DFT results

Compound; System; Method; Remark; Binding energy with respect to free atomic fluorine for a mid-gap Fermi level in GaN (positive means favourable) [eV]; Energy released on binding a free F atom with the Fermi level at the bottom of the GaN conduction band [eV]
nitrogen dangling bond with two Si neighbours and one Ga neighbour plus an added F atom, near the interface of Si3N4 grown on the polar faces of GaN; 1.4 Å deep in a-Si3N4 on Ga-face GaN (0001), interface 1; r²SCAN; "one site in one model; the site was built around H, so may be tight; a lower structure may be missing; not checked against measurements"; 1.28; 0.09